First-principles data

We ran r2SCAN shifted to the HSE06 gap on NaAgAl2S4 in I-42m and found that its photon energy at which the direct absorption coefficient reaches 1 μm⁻¹ is 3.36 eV, its calculated optical absorption onset relative to Eg is 0.14 eV, its photon energy at which the direct absorption coefficient reaches 10 μm⁻¹ is 4.51 eV, its optical absorption coefficient for vertical transitions at a wavelength of 589 nm is 0.00 per μm and its ideal PCE at 0.5 μm absorber thickness (direct transitions only) is 1.7 %. When Ti2GaC in R-3m is calculated with r2SCAN, the wavelength of the dip in R(λ) is 450 nm and the reflectivity at the dip wavelength is 48 %. When Cu2ZrSe2S in C2/m is calculated with r2SCAN, the average Bader volume per Cu atom is 13.8 Å³, the average Bader volume per Zr atom is 13.2 Å³, the average Bader volume per Se atom is 28.1 Å³ and the average Bader volume per S atom is 23.4 Å³. When HgCdIn2I4 in C2/m is calculated with r2SCAN+rVV10, the distance between the nearest cadmium and iodine atoms is 2.95 angstrom and the distance between the nearest mercury and indium atoms is 3.26 angstrom.